Computed values

GGA-PBEsol gives NbGeC2 [P3m1, No. 156] (ε_biax = -1% in the (0001) plane) a volume of 12.8 Å3/atom.
SG4 gives Al2Hg2SeTe3 [C2, No. 5] (remark: doubtful: it relaxed to a cell whose proportions differ from the given one's by over 8%) a volume of 27.5 Å3/atom.
N12 gives AgCuBa2Sb2 [P-6m2, No. 187] (uniaxially strained by -2% along [11-20]) a volume of 29.2 Å3/atom.
GGA-PBEsol gives HgCu2GeSe2Te2 [Amm2, No. 38] (uniaxially strained by +3.6% along [100]) a volume of 25.6 Å3/atom.